| formula | system | method | remark | IR intensity per cell from the dynamic dipole normal to the surface [km/mol] |
|---|---|---|---|---|
| low-cristobalite SiO2(101) (single-silanol coverage: 4.9 nm⁻²) | band of the symmetric Si-C stretch of CH3 bonded to Si (mixed with the symmetric Si-O stretch of O bonded to two Si; one mode per cell) at the reacting site before the step O-SiMe3* + ZnEt2 → O-ZnEt* + SiMe3Et (earlier: SiMe3(NMe2) binds at O-H and loses NMe2 as HNMe2), cell covering 1.6 square nanometres | r²SCAN+rVV10 | not checked against measurements; less sure, as it couples to atoms that were held | 5.9 |